Calculated properties

With DFT (r2SCAN), we obtain for LaRu2GeN in No. 63 an absorption of a small sphere in water (400 to 700 nm) of 13 μm²/μm³ and an absorption of a small sphere in water (700 to 1350 nm) of 5.3 μm²/μm³. With DFT (r2SCAN), we obtain for Ti3AlO in No. 63 an absorption of a small sphere in water (400 to 700 nm) of 15 μm²/μm³ and an absorption of a small sphere in water (700 to 1350 nm) of 5.8 μm²/μm³. Calculations on YNi4Pd in No. 216 with DFT (r2SCAN) yield an absorption of a small sphere in water (400 to 700 nm) of 18 μm²/μm³ and an absorption of a small sphere in water (700 to 1350 nm) of 3.9 μm²/μm³. Calculations on YScGa3 in No. 63 with DFT (r2SCAN) yield an absorption of a small sphere in water (400 to 700 nm) of 17 μm²/μm³ and an absorption of a small sphere in water (700 to 1350 nm) of 5.7 μm²/μm³. Calculations on Ti3MoPd2 in No. 65 with DFT (r2SCAN) yield an absorption of a small sphere in water (400 to 700 nm) of 12 μm²/μm³ and an absorption of a small sphere in water (700 to 1350 nm) of 4.5 μm²/μm³. With DFT (r2SCAN), we obtain for CaPd4Zn2In in No. 166 an absorption of a small sphere in water (400 to 700 nm) of 29 μm²/μm³ and an absorption of a small sphere in water (700 to 1350 nm) of 5.0 μm²/μm³. With DFT (r2SCAN), we obtain for KIrIn3 in Pm-3m an absorption of a small sphere in water (400 to 700 nm) of 11 μm²/μm³ and an absorption of a small sphere in water (700 to 1350 nm) of 2.0 μm²/μm³. Calculations on LaYCo in No. 11 with DFT (r2SCAN) yield an absorption of a small sphere in water (400 to 700 nm) of 15 μm²/μm³ and an absorption of a small sphere in water (700 to 1350 nm) of 5.2 μm²/μm³. With DFT (r2SCAN), we obtain for Sr2GeN2 in No. 135 an absorption of a small sphere in water (400 to 700 nm) of 5.0 μm²/μm³ and an absorption of a small sphere in water (700 to 1350 nm) of 7.8 μm²/μm³. Calculations on LaSc5Ru4 in No. 123 with DFT (r2SCAN) yield an absorption of a small sphere in water (400 to 700 nm) of 16 μm²/μm³ and an absorption of a small sphere in water (700 to 1350 nm) of 7.8 μm²/μm³. Calculations on Sc5Ir2 in C2/c with DFT (r2SCAN) yield an absorption of a small sphere in water (400 to 700 nm) of 16 μm²/μm³ and an absorption of a small sphere in water (700 to 1350 nm) of 6.6 μm²/μm³. Calculations on Pt2NiSn in No. 139 with DFT (r2SCAN) yield an absorption of a small sphere in water (400 to 700 nm) of 17 μm²/μm³ and an absorption of a small sphere in water (700 to 1350 nm) of 4.6 μm²/μm³. With DFT (r2SCAN), we obtain for La2Ir3Ga in No. 166 an absorption of a small sphere in water (400 to 700 nm) of 12 μm²/μm³ and an absorption of a small sphere in water (700 to 1350 nm) of 4.1 μm²/μm³. With DFT (r2SCAN), we obtain for SrPtSnGe2 in No. 107 an absorption of a small sphere in water (400 to 700 nm) of 16 μm²/μm³ and an absorption of a small sphere in water (700 to 1350 nm) of 5.9 μm²/μm³. With DFT (r2SCAN), we obtain for RhPdPt2 in No. 123 an absorption of a small sphere in water (400 to 700 nm) of 10 μm²/μm³ and an absorption of a small sphere in water (700 to 1350 nm) of 2.0 μm²/μm³. With DFT (r2SCAN), we obtain for Ni3Cu2Ga8 in No. 65 an absorption of a small sphere in water (400 to 700 nm) of 15 μm²/μm³ and an absorption of a small sphere in water (700 to 1350 nm) of 4.2 μm²/μm³.